Relaxed structures from a DFT study of these cases:
- a Ga dangling bond (backed by two As and one O) with added OH near the interface of Al2O3 on Ga-terminated GaAs(001)
- a Ga dangling bond (backed by two As and one O) near the interface of Al2O3 on Ga-terminated GaAs(001)

They can include metastable forms and reference structures, such as a clean host or a free molecule. Learned potentials proposed many of the starting structures, and made any amorphous part.

A periodic cell (Al56As48Ga56H2O96), relaxed in r2SCAN:
258
Lattice="11.3358 0 0 0 11.3358 0 -0.0466 0.1965 31.2178" pbc="T T T"
Ga 8.661 8.684 0.143
Ga 8.161 2.671 0.199
Ga 2.555 8.828 0.237
Ga 5.83 5.49 0.307
Ga 5.357 0.351 0.509
Ga 0.235 11.25 0.461
Ga 3.043 2.65 1.035
As 9.832 4.236 1.353
As 1.277 7.108 1.454
As 7.089 7.237 1.5
As 4.113 10.002 1.745
As 9.89 10.041 1.734
As 7.004 1.423 1.878
As 4.314 4.441 1.887
As 1.406 1.298 2.1
Ga 8.493 5.703 2.905
Ga 11.223 2.954 3.04
Ga 11.292 8.493 3.037
Ga 5.623 8.559 3.021
Ga 2.692 5.826 3.072
Ga 8.466 0.02 3.217
Ga 5.683 2.947 3.277
Ga 2.86 11.266 3.408
As 9.861 7.091 4.447
As 9.859 1.528 4.531
As 1.338 4.333 4.483
As 7.13 4.397 4.533
As 4.181 7.186 4.482
As 7.012 9.928 4.541
As 4.249 1.493 4.647
As 1.325 9.852 4.606
Ga 11.278 0.059 5.925
Ga 11.276 5.734 5.928
Ga 5.611 5.758 5.901
Ga 8.454 8.506 5.916
Ga 5.66 0.051 6.01
Ga 2.756 2.918 5.958
Ga 8.466 2.926 5.968
Ga 2.792 8.524 6.003
As 4.205 4.34 7.336
As 9.86 9.967 7.325
As 1.35 1.47 7.358
As 7.061 1.502 7.385
As 9.876 4.327 7.374
As 1.356 7.123 7.385
As 7.017 7.14 7.361
As 4.198 9.979 7.383
Ga 2.775 0.06 8.791
Ga 8.477 0.058 8.763
Ga 5.603 2.913 8.775
Ga 11.268 2.888 8.779
Ga 2.797 5.734 8.782
Ga 8.434 5.722 8.784
Ga 5.617 8.571 8.792
Ga 11.283 8.582 8.78
As 1.368 4.31 10.149
As 4.197 1.482 10.184
As 9.864 1.463 10.207
As 7.017 4.316 10.215
As 4.183 7.175 10.207
As 9.841 7.167 10.175
As 1.361 9.987 10.227
As 7.051 10.001 10.168
Ga 11.299 5.75 11.54
Ga 8.408 2.847 11.625
Ga 2.751 2.895 11.568
Ga 5.61 5.775 11.618
Ga 8.436 8.589 11.608
Ga 5.64 11.403 11.589
Ga 11.29 0.082 11.655
Ga 2.778 8.576 11.679
As 4.142 4.333 12.942
As 9.895 4.303 12.91
As 1.377 1.524 13.049
As 1.325 7.113 13.04
As 6.982 7.245 13.038
As 4.255 10.024 13.038
As 9.871 9.967 13.044
As 6.99 1.444 13.092
Ga 8.485 5.751 14.227
Ga 2.886 0.157 14.43
Ga 5.483 2.936 14.39
Ga 11.272 2.977 14.431
Ga 2.775 5.69 14.438
Ga 11.304 8.58 14.486
Ga 8.425 11.305 14.492
Ga 5.54 8.597 14.597
As 6.984 4.438 15.553
As 9.861 1.488 15.786
As 9.821 7.045 15.801
As 1.576 9.964 15.762
As 1.346 4.316 15.944
As 3.992 7.18 15.89
As 4.111 1.647 15.979
As 7.074 9.953 16.084
Ga 8.212 2.896 16.87
Ga 0.214 0.191 16.951
Ga 5.615 5.809 17.03
Ga 5.801 0.403 17.221
Ga 0.149 5.992 17.297
Ga 8.198 8.018 17.331
Ga 2.364 2.729 17.596
Ga 2.636 8.593 17.679
O 6.982 1.789 17.866
O 6.657 7.152 17.933
O 0.892 7.691 17.88
H 5.031 4.729 18.011
O 1.28 1.238 18.159
O 8.684 3.72 18.424
O 11.155 10.415 18.41
O 4.31 8.416 18.619
O 4.769 11.248 18.684
O 9.417 8.008 18.841
Al 11.092 8.707 18.794
O 11.228 5.12 18.902
O 2.806 3.903 18.987
O 2.308 9.984 19.199
Al 7.521 2.447 19.482
Al 5.805 7.634 19.519
Al 1.109 11.295 19.533
Al 10.005 3.897 19.648
Al 4.015 9.764 19.778
Al 5.188 0.805 20.108
O 6.372 3.795 20.063
Al 4.377 4.062 20.062
Al 1.362 4.776 20.093
O 4.911 6.078 20.177
O 6.901 0.774 20.303
O 9.117 2.316 20.272
O 0.323 3.189 20.286
O 1.874 6.614 20.265
O 7.324 6.931 20.389
O 6.054 9.327 20.413
Al 8.867 7.698 20.565
O -0.03 8.608 20.569
O 4.334 2.253 20.675
O 9.022 4.926 20.838
Al 7.206 5.22 20.795
O 10.883 11.294 20.763
O 1.85 0.904 20.947
Al 3.463 6.701 21.025
O 3.825 8.455 21.147
O 8.721 9.383 21.081
Al 7.313 10.514 21.189
O 4.259 11.034 21.183
Al 9.711 1.138 21.33
O 3.1 4.691 21.259
Al 0.566 7.085 21.396
Al 0.874 2.219 21.599
O 0.296 5.3 21.626
Al 10.386 9.807 21.568
Al 3.361 1.218 21.817
O 9.874 7.144 22.028
O 8.545 0.259 22.214
Al 4.994 9.3 22.244
Al 9.975 5.273 22.371
O 6.72 5.231 22.51
O 10.745 1.898 22.568
O 2.155 2.765 22.736
O 6.446 10.348 22.826
O 3.539 6.57 22.91
Al 2.984 4.524 23.015
O 1.045 7.688 23.006
O 6.006 7.898 23.05
O 6.639 2.142 23.255
O 8.994 3.879 23.29
O 10.716 9.652 23.301
Al 5.375 6.208 23.352
O 3.962 0.912 23.46
Al 7.202 3.82 23.495
O 3.694 9.436 23.586
Al 7.622 0.365 23.743
O 4.611 4.393 23.658
Al 10.63 7.631 23.813
Al 2.634 7.942 23.789
Al 9.817 2.477 23.965
O 10.622 5.832 24.005
O 1.437 0.646 24.096
Al 7.092 8.89 24.107
Al 5.311 1.662 24.304
Al 0.354 10.643 24.427
Al 3.053 10.931 24.443
Al 1.516 2.545 24.472
O 2.001 4.466 24.51
O 8.216 10.204 24.561
O 8.752 7.815 24.679
O 8.753 1.406 24.804
O 11.15 3.086 24.921
O 1.743 9.71 25.029
O 6.814 4.255 25.143
O 5.287 6.314 25.11
O 6.401 0.527 25.191
Al 10.875 4.811 25.376
Al 5.003 4.479 25.455
O 2.319 7.208 25.466
Al 9.445 9.379 25.49
O 4.712 2.681 25.59
O 11.006 8.158 25.568
O 6.081 8.997 25.662
O 10.579 10.764 25.778
O 3.97 11.432 25.918
Al 2.238 5.475 25.971
O 2.026 2.191 26.13
Al 1.317 8.482 26.239
O 9.397 5.141 26.319
Al 7.802 1.158 26.392
Al 5.866 7.365 26.366
Al 5.614 10.589 26.419
Al 8.989 7.085 26.504
Al 3.679 1.758 26.639
Al 7.612 4.572 26.692
O 3.726 4.918 26.689
O 0.633 5.237 26.718
O 7.352 6.517 26.829
O 7.924 2.795 27.019
O 8.886 8.889 27.097
Al 0.83 2.282 27.495
Al 10.534 11.1 27.502
O 6.783 11.45 27.545
O 4.625 7.286 27.621
O 9.123 0.738 27.762
O 6.05 4.547 27.79
O 2.045 9.036 27.783
O 0.713 0.556 27.868
O 10.671 3.162 27.902
O 4.723 9.959 27.889
O 9.981 6.894 28.014
Al 10.41 5.127 28.091
O 4.29 1.67 28.279
Al 4.53 5.586 28.297
Al 9.037 2.583 28.401
Al 3.717 8.586 28.386
O 2.029 3.019 28.479
O 10.973 9.747 28.525
O 8.667 4.484 28.769
Al 9.66 8.546 28.753
Al 1.352 10.427 28.937
Al 4.573 11.348 28.938
Al 7.618 11.408 29.18
Al 6.985 4.836 29.278
O 3.128 5.457 29.302
O 2.819 11.458 29.421
Al 1.785 4.457 29.541
Al 2.988 1.969 29.619
O 0.169 5.25 29.607
O 5.769 6.065 29.727
O 8.409 9.81 29.704
O 8.176 1.811 29.82
O 3.553 8.611 30.076
O 5.964 11.339 30.056
O 10.963 1.345 30.44
O 9.799 7.707 30.468
H 0.189 2.123 30.578
O 1.098 10.091 30.736
O 1.992 3.201 30.776
O 6.912 4.197 30.921
O 4.105 1.836 31.079
Ga 10.854 6.244 31.104

A periodic cell (Al56As48Ga56H2O96), relaxed in HSE06:
258
Lattice="11.3358 0 0 0 11.3358 0 -0.0466 0.1965 31.2178" pbc="T T T"
Ga 8.656 8.706 0.137
Ga 8.152 2.721 0.224
O 1.636 3.939 0.195
Ga 2.542 8.843 0.219
Ga 5.812 5.517 0.307
Ga 0.21 11.292 0.436
Ga 5.244 0.461 0.476
Ga 2.863 2.89 0.975
As 9.801 4.285 1.372
As 1.241 7.157 1.455
As 7.07 7.278 1.485
As 4.086 10.051 1.709
As 9.879 10.073 1.722
As 6.945 1.463 1.859
As 4.353 4.465 1.923
As 1.392 1.352 2.04
Ga 8.46 5.742 2.908
Ga 11.209 2.991 3.008
Ga 2.685 5.861 3.031
Ga 11.282 8.539 3.041
Ga 5.607 8.608 2.999
Ga 8.436 0.058 3.189
Ga 5.684 2.981 3.307
Ga 2.83 11.323 3.365
As 9.843 7.13 4.441
As 9.836 1.569 4.507
As 1.327 4.369 4.456
As 4.16 7.232 4.461
As 6.995 9.964 4.529
As 4.227 1.522 4.638
As 7.125 4.439 4.555
As 1.312 9.909 4.595
Ga 11.253 0.103 5.911
Ga 2.733 2.956 5.942
Ga 5.588 5.805 5.892
Ga 11.267 5.765 5.91
Ga 8.439 8.54 5.909
Ga 5.641 0.083 6.002
Ga 8.463 2.959 5.972
Ga 2.78 8.57 5.988
As 4.189 4.373 7.326
As 9.847 10.001 7.318
As 1.333 1.505 7.352
As 7.048 1.532 7.38
As 9.876 4.359 7.375
As 1.346 7.158 7.37
As 7.002 7.174 7.359
As 4.188 10.01 7.383
Ga 2.761 0.092 8.785
Ga 8.464 0.086 8.761
Ga 5.59 2.945 8.767
Ga 11.261 2.918 8.783
Ga 2.784 5.766 8.774
Ga 8.424 5.751 8.778
Ga 5.606 8.6 8.795
Ga 11.272 8.611 8.771
As 4.189 1.511 10.182
As 9.856 1.487 10.21
As 1.363 4.338 10.154
As 7.01 4.34 10.214
As 4.174 7.198 10.21
As 9.834 7.193 10.174
As 1.353 10.011 10.224
As 7.043 10.026 10.174
Ga 11.29 5.775 11.542
Ga 5.631 0.094 11.59
Ga 2.745 2.919 11.574
Ga 8.399 2.87 11.627
Ga 5.604 5.796 11.62
Ga 8.43 8.609 11.61
Ga 11.285 0.102 11.655
Ga 2.767 8.598 11.679
As 9.89 4.321 12.918
As 4.141 4.352 12.953
As 1.319 7.132 13.048
As 6.98 7.26 13.047
As 4.249 10.043 13.039
As 9.871 9.981 13.049
As 1.374 1.54 13.056
As 6.985 1.465 13.101
Ga 8.483 5.765 14.242
Ga 2.881 0.167 14.439
Ga 5.48 2.953 14.404
Ga 11.27 2.994 14.438
Ga 2.77 5.709 14.446
Ga 11.298 8.593 14.499
Ga 8.426 11.32 14.491
Ga 5.537 8.617 14.594
As 6.985 4.449 15.578
As 9.864 1.497 15.794
As 9.825 7.052 15.824
As 1.573 9.971 15.779
As 3.99 7.204 15.896
As 4.112 1.652 15.992
As 1.351 4.323 15.957
As 7.079 9.962 16.079
Ga 8.213 2.895 16.893
Ga 0.216 0.2 16.973
Ga 5.611 5.831 17.043
Ga 5.81 0.404 17.228
Ga 0.153 5.986 17.325
Ga 8.193 8.031 17.343
Ga 2.371 2.728 17.606
Ga 2.632 8.594 17.691
O 6.989 1.783 17.888
O 0.891 7.69 17.904
H 5.019 4.757 18.034
O 6.652 7.172 17.951
O 1.284 1.241 18.182
O 11.161 10.417 18.428
O 8.697 3.693 18.458
O 4.301 8.4 18.644
O 4.789 11.231 18.692
Al 11.091 8.712 18.808
O 11.242 5.085 18.92
O 9.414 8.021 18.855
O 2.817 3.889 19.001
O 2.313 9.988 19.213
Al 7.536 2.442 19.5
Al 5.802 7.623 19.542
Al 1.112 11.296 19.551
Al 10.016 3.881 19.683
Al 4.015 9.754 19.79
Al 5.203 0.789 20.11
O 6.375 3.785 20.077
Al 4.374 4.049 20.077
Al 1.367 4.757 20.123
O 4.912 6.062 20.216
O 6.913 0.758 20.318
O 9.122 2.311 20.312
O 0.329 3.176 20.345
O 1.874 6.598 20.284
O 7.332 6.915 20.396
O 6.06 9.31 20.442
Al 8.87 7.696 20.575
O 11.303 8.599 20.582
O 4.343 2.233 20.685
Al 7.215 5.206 20.807
O 10.89 11.284 20.776
O 9.028 4.919 20.858
O 1.847 0.891 20.993
Al 3.459 6.694 21.039
O 8.726 9.375 21.103
O 3.828 8.444 21.159
Al 7.321 10.506 21.205
O 4.269 11.022 21.18
O 3.079 4.659 21.273
Al 9.727 1.127 21.352
Al 0.564 7.076 21.404
O 0.29 5.3 21.641
Al 10.392 9.801 21.586
Al 0.885 2.21 21.661
Al 3.377 1.191 21.815
O 9.876 7.145 22.042
O 8.556 0.244 22.226
Al 5.016 9.271 22.244
Al 9.977 5.272 22.387
O 6.742 5.21 22.523
O 10.755 1.853 22.613
O 2.155 2.743 22.807
O 6.462 10.328 22.841
O 3.539 6.557 22.91
Al 2.978 4.482 23.027
O 1.044 7.688 23.008
O 6.028 7.874 23.039
O 6.663 2.117 23.265
O 9.007 3.863 23.311
Al 5.378 6.188 23.332
O 10.738 9.684 23.319
O 3.976 0.861 23.452
Al 7.216 3.802 23.509
O 4.621 4.382 23.625
O 3.714 9.41 23.593
Al 7.651 0.348 23.755
Al 10.643 7.627 23.818
Al 2.64 7.926 23.783
Al 9.827 2.465 23.993
O 10.624 5.832 24.015
Al 7.125 8.862 24.092
O 1.475 0.682 24.257
Al 5.326 1.622 24.275
Al 3.068 10.9 24.443
O 2.021 4.442 24.544
Al 0.367 10.663 24.466
Al 1.525 2.57 24.594
O 8.232 10.189 24.567
O 8.762 7.812 24.681
O 8.754 1.396 24.83
O 11.149 3.093 24.942
O 1.754 9.69 25.002
O 5.286 6.289 25.085
O 6.414 0.501 25.206
O 6.805 4.219 25.156
Al 4.997 4.46 25.416
Al 10.863 4.811 25.387
O 4.671 2.653 25.516
O 2.317 7.189 25.457
Al 9.469 9.379 25.496
O 11.011 8.175 25.559
O 6.103 8.955 25.625
O 10.592 10.772 25.814
O 3.98 11.398 25.919
Al 2.237 5.465 25.994
Al 1.323 8.466 26.216
O 2.018 2.3 26.345
O 9.384 5.139 26.318
Al 5.843 7.335 26.347
Al 7.786 1.156 26.411
Al 5.638 10.528 26.362
Al 8.952 7.095 26.496
Al 3.689 1.728 26.587
Al 7.602 4.566 26.709
O 3.737 4.876 26.654
O 0.622 5.245 26.717
O 7.33 6.504 26.818
O 7.928 2.784 27.028
O 8.87 8.906 27.091
Al 10.527 11.088 27.541
O 4.597 7.237 27.59
O 6.673 11.488 27.599
Al 0.844 2.284 27.742
O 2.062 9.018 27.743
O 9.07 0.692 27.789
O 6.043 4.525 27.793
O 4.807 9.84 27.83
O 0.71 0.536 27.949
O 10.668 3.171 27.95
O 9.94 6.914 27.985
Al 10.393 5.167 28.077
O 4.341 1.669 28.2
Al 4.511 5.541 28.268
Al 9.021 2.627 28.423
Al 3.719 8.547 28.377
O 10.989 9.713 28.518
O 8.631 4.507 28.735
Al 9.65 8.546 28.75
Al 4.804 11.308 28.758
Al 1.402 10.373 28.902
O 1.87 2.844 29.053
O 3.079 5.353 29.186
Al 7.659 11.46 29.205
Al 6.959 4.856 29.275
O 3.003 11.296 29.273
Al 3.124 1.722 29.506
O 0.106 5.349 29.558
O 5.714 6.051 29.716
O 8.405 9.851 29.704
O 8.175 1.856 29.829
Al 1.711 4.559 29.767
O 3.476 8.502 30.052
O 5.974 11.426 30.074
O 10.887 1.415 30.468
O 9.771 7.726 30.454
H 0.014 2.232 30.682
O 1.151 10.197 30.7
O 6.915 4.241 30.918
O 3.91 1.955 31.042
Ga 10.841 6.254 31.113

A periodic cell (Al56As48Ga56H2O96), relaxed in HSE06:
258
Lattice="11.3358 0 0 0 11.3358 0 -0.0466 0.1965 31.2178" pbc="T T T"
O 1.603 3.709 0.055
Ga 8.684 8.731 0.127
Ga 8.142 2.736 0.226
Ga 2.606 8.732 0.224
Ga 5.824 5.542 0.285
Ga 5.203 0.472 0.455
Ga 0.554 11.236 0.547
Ga 2.881 2.844 0.982
As 9.818 4.281 1.364
As 1.249 7.113 1.466
As 7.098 7.289 1.481
As 9.937 10.165 1.642
As 4.093 10.037 1.718
As 6.922 1.462 1.838
As 4.346 4.471 1.884
As 1.456 1.387 2.244
Ga 8.477 5.747 2.902
Ga 2.694 5.842 3.049
Ga 5.626 8.606 2.998
Ga 11.291 8.569 3
Ga 11.184 3.012 3.065
Ga 8.449 0.07 3.157
Ga 5.683 2.993 3.286
Ga 2.907 11.283 3.455
As 9.863 7.15 4.419
As 9.82 1.565 4.522
As 1.339 4.371 4.485
As 7.13 4.442 4.542
As 4.174 7.225 4.459
As 7.023 9.968 4.516
As 1.321 9.886 4.607
As 4.279 1.532 4.673
Ga 11.262 0.097 5.909
Ga 5.599 5.803 5.892
Ga 11.279 5.788 5.912
Ga 8.455 8.542 5.902
Ga 5.688 0.082 6.017
Ga 2.748 2.946 5.957
Ga 8.455 2.965 5.979
Ga 2.792 8.551 5.998
As 4.202 4.372 7.331
As 9.858 9.999 7.32
As 1.34 1.498 7.352
As 7.07 1.535 7.404
As 9.883 4.369 7.365
As 1.358 7.156 7.388
As 7.015 7.176 7.352
As 4.204 10.009 7.374
Ga 2.773 0.086 8.782
Ga 8.484 0.084 8.773
Ga 5.597 2.945 8.777
Ga 11.266 2.921 8.775
Ga 2.796 5.76 8.783
Ga 8.432 5.753 8.776
Ga 5.616 8.598 8.791
Ga 11.281 8.613 8.778
As 4.193 1.507 10.182
As 9.87 1.491 10.213
As 1.368 4.333 10.153
As 7.019 4.343 10.215
As 4.185 7.199 10.21
As 9.841 7.193 10.174
As 1.364 10.012 10.226
As 7.051 10.024 10.173
Ga 11.296 5.773 11.54
Ga 5.637 0.091 11.589
Ga 2.749 2.915 11.574
Ga 8.406 2.869 11.627
Ga 5.612 5.796 11.621
Ga 8.435 8.608 11.611
Ga 11.295 0.104 11.658
Ga 2.775 8.596 11.68
As 9.896 4.321 12.915
As 4.145 4.351 12.948
As 1.324 7.131 13.045
As 6.984 7.261 13.046
As 4.255 10.042 13.038
As 9.876 9.982 13.046
As 1.38 1.539 13.06
As 6.989 1.464 13.097
Ga 8.486 5.763 14.238
Ga 2.886 0.165 14.44
Ga 5.481 2.95 14.401
Ga 11.274 2.993 14.437
Ga 2.775 5.707 14.443
Ga 11.302 8.592 14.494
Ga 8.428 11.318 14.49
Ga 5.539 8.615 14.595
As 6.986 4.448 15.57
As 9.864 1.497 15.79
As 9.825 7.053 15.816
As 1.575 9.968 15.774
As 3.991 7.203 15.893
As 4.113 1.652 15.991
As 1.353 4.323 15.953
As 7.078 9.962 16.079
Ga 8.211 2.894 16.886
Ga 0.215 0.197 16.965
Ga 5.61 5.827 17.038
Ga 5.806 0.402 17.231
Ga 0.15 5.989 17.315
Ga 8.191 8.029 17.337
Ga 2.368 2.725 17.602
Ga 2.63 8.596 17.691
O 6.988 1.78 17.879
O 6.65 7.169 17.944
O 0.889 7.69 17.896
H 5.015 4.748 18.02
O 1.284 1.236 18.171
O 8.687 3.699 18.447
O 11.16 10.415 18.421
O 4.3 8.402 18.635
O 4.781 11.234 18.692
O 9.41 8.019 18.847
Al 11.088 8.709 18.801
O 11.232 5.091 18.908
O 2.811 3.889 18.997
O 2.312 9.981 19.207
Al 7.527 2.441 19.492
Al 5.796 7.624 19.534
Al 1.112 11.29 19.542
Al 10.005 3.885 19.67
Al 4.015 9.751 19.79
Al 5.191 0.788 20.115
O 6.364 3.782 20.067
Al 4.371 4.043 20.072
Al 1.357 4.758 20.109
O 4.912 6.059 20.197
O 6.902 0.759 20.311
O 9.116 2.307 20.294
O 0.322 3.176 20.319
O 1.874 6.592 20.277
O 7.323 6.919 20.393
O 6.05 9.312 20.434
Al 8.861 7.697 20.567
O 11.303 8.597 20.573
O 4.334 2.232 20.683
O 9.012 4.919 20.846
Al 7.196 5.208 20.799
O 10.883 11.281 20.772
O 1.845 0.89 20.972
Al 3.462 6.68 21.033
O 8.72 9.378 21.09
O 3.827 8.434 21.153
Al 7.311 10.505 21.201
O 4.258 11.02 21.184
Al 9.714 1.123 21.339
O 3.09 4.663 21.271
Al 0.56 7.073 21.395
Al 0.874 2.204 21.63
O 0.278 5.297 21.623
Al 10.388 9.795 21.575
Al 3.365 1.197 21.821
O 9.87 7.145 22.028
O 8.54 0.25 22.219
Al 5.005 9.268 22.244
Al 9.964 5.272 22.371
O 6.713 5.206 22.514
O 10.744 1.867 22.588
O 2.15 2.739 22.772
O 6.45 10.325 22.834
O 3.543 6.546 22.908
Al 2.983 4.484 23.024
O 1.044 7.681 22.999
O 6.014 7.874 23.051
O 6.639 2.119 23.272
O 8.988 3.867 23.295
Al 5.372 6.184 23.35
O 10.731 9.659 23.307
O 3.968 0.88 23.46
Al 7.196 3.801 23.503
O 3.696 9.409 23.583
Al 7.628 0.356 23.748
O 4.609 4.362 23.661
Al 10.636 7.629 23.807
Al 2.638 7.916 23.774
Al 9.812 2.467 23.97
O 10.613 5.832 23.998
Al 7.104 8.877 24.096
O 1.46 0.654 24.183
Al 5.309 1.633 24.31
Al 0.369 10.638 24.446
Al 3.065 10.902 24.442
Al 1.51 2.55 24.534
O 1.996 4.445 24.516
O 8.225 10.195 24.553
O 8.757 7.814 24.672
O 8.747 1.4 24.815
O 11.137 3.086 24.919
O 1.754 9.692 25.03
O 6.805 4.231 25.149
O 5.278 6.285 25.1
O 6.408 0.501 25.199
Al 10.859 4.806 25.363
O 2.311 7.178 25.442
Al 4.997 4.453 25.456
Al 9.459 9.381 25.481
O 4.695 2.646 25.592
O 11.008 8.165 25.554
O 6.095 8.972 25.639
O 10.587 10.768 25.785
O 3.978 11.399 25.912
Al 2.226 5.455 25.972
O 2.004 2.268 26.241
Al 1.323 8.445 26.218
O 9.386 5.138 26.305
Al 5.851 7.344 26.346
Al 7.792 1.152 26.394
Al 5.632 10.552 26.398
Al 8.959 7.096 26.479
Al 3.656 1.719 26.626
Al 7.602 4.575 26.697
O 3.71 4.884 26.671
O 0.613 5.232 26.701
O 7.338 6.507 26.812
O 7.897 2.785 27.02
O 8.867 8.904 27.077
Al 10.55 11.118 27.5
Al 0.845 2.325 27.635
O 4.608 7.25 27.582
O 6.738 11.481 27.568
O 9.11 0.73 27.766
O 6.023 4.54 27.773
O 2.041 8.947 27.778
O 0.729 0.559 27.914
O 10.656 3.172 27.942
O 4.788 9.869 27.861
O 9.942 6.917 27.976
Al 10.399 5.169 28.059
O 4.121 1.568 28.28
Al 4.493 5.564 28.272
Al 9.011 2.631 28.384
Al 3.732 8.536 28.394
O 10.964 9.741 28.509
O 8.619 4.507 28.711
Al 9.632 8.553 28.73
O 1.95 2.991 28.801
Al 1.354 10.282 28.93
Al 4.641 11.293 28.853
Al 6.951 4.866 29.25
O 3.082 5.48 29.244
Al 7.631 11.445 29.185
O 2.91 11.137 29.367
O 0.117 5.361 29.541
Al 2.724 1.582 29.613
Al 1.739 4.559 29.686
O 5.737 6.075 29.702
O 8.392 9.847 29.687
O 8.312 1.825 29.864
O 3.59 8.447 30.083
O 5.947 11.448 30.052
O 0.944 1.381 30.44
O 9.777 7.734 30.44
O 1.124 9.993 30.745
H 0.804 2.295 30.774
O 6.907 4.235 30.89
O 3.794 1.858 31.032
Ga 10.845 6.262 31.082
